{"compound": "ilmenite-type sodium niobate", "space_group": "R-3", "method": "r2SCAN+rVV10", "magnetization M [μB/atom]": 0.00}
{"compound": "NaMgAlO3", "space_group": "C2/m", "method": "r2SCAN meta-GGA", "average volume per atom [Å³/atom]": 9.3}
{"compound": "spinel magnesium cobaltite", "method": "r2SCAN+U", "shear modulus [GPa]": 86, "Young's modulus of elasticity [GPa]": 228}
{"compound": "orthorhombic RbLi5O2F2", "space_group": "C222", "method": "GGA-PBE", "average volume per atom [Å³/atom]": 11.4}
{"compound": "orthorhombic MoFeGa4", "space_group": "F222", "method": "r2SCAN meta-GGA", "calculated E_g [eV]": 0.00}
{"compound": "tetragonal CsAu2As", "space_group": "P4/nmm", "method": "r2SCAN meta-GGA", "formation energy from the elements [eV per atom]": -0.45}
{"compound": "orthorhombic EuOs2B2", "space_group": "Fddd", "method": "r2SCAN meta-GGA", "shear modulus [GPa]": 61, "Young's modulus of elasticity [GPa]": 165}
{"compound": "hexagonal YbZnIn", "space_group": "P6_3/mmc", "method": "r2SCAN meta-GGA", "K_0 [GPa]": 54}
{"compound": "monoclinic (H2O2)(Cl2)2", "space_group": "C2", "method": "r2SCAN+D4", "calculated E_g [eV]": 3.05}
{"compound": "hexagonal Ti5SnBS3", "space_group": "P6_3mc", "method": "GGA-PBE", "K_0 [GPa]": 131}
{"compound": "Ba2PBr", "space_group": "R-3m", "method": "r2SCAN meta-GGA", "average volume per atom [Å³/atom]": 37.7}
{"compound": "orthorhombic KMn2H5", "space_group": "I222", "method": "r2SCAN meta-GGA", "calculated direct band gap [eV]": 1.87}
{"compound": "monoclinic Rb4BiBr3", "space_group": "P2_1/m", "method": "HSE06+D3", "average volume per atom [Å³/atom]": 40.2}
{"compound": "CuGe4P3", "space_group": "Pc", "system": "gap: HSE06, wavelength: 589, thickness: 500", "method": "r2SCAN with independent particles and HSE06's gap, where absorption reaches 1 per μm", "absorption onset (α = 1 μm⁻¹) [eV]": 1.33}
{"compound": "hexagonal LaIr5", "space_group": "P6/mmm", "method": "GGA-PBE", "formation energy from the elements [eV per atom]": -0.27}
{"compound": "LiFeCl3", "space_group": "Amm2", "method": "r2SCAN+U", "volumetric mass density [g/cm³]": 2.71, "E_compound − E_competing phases [meV atom⁻¹]": 25}